We ran revPBE+D3(BJ) on alpha-cristobalite SiO2 (space group P41212) and found that its computed width of the largest electronic gap close to EF is 5.787 eV and its computed energy gap between occupied and unoccupied states is 5.787 eV. When SiO2 (amorphous, fused silica) is measured, the band gap is 9.0 eV (298 K).